According to r2SCAN, monoclinic NaTe [C2/m] has a volume of 31 Å³/atom.
According to HSE06, monoclinic BaSr2CaSe4 [P2/m] (-2% uniaxial strain along [100]) has a lattice constant a of 7.552 Å, a lattice constant b of 4.471 Å, a lattice constant c of 7.757 Å, a density of 4.492 g/cm³, a mean distance to the nearest neighbour of 3.094 Å and a shortest distance from Sr to its first shell of neighbours of 3.065 Å.
According to MACE-MPA-0 (machine-learned potential), trigonal Ti5CrSe6 [P-31m] has a formation energy of -0.9 eV/atom.
At the LDA level, Ca2La2Zn [Cmcm] shows a density of states within about 0.4 eV of the Fermi level of 1.239 states/eV per atom.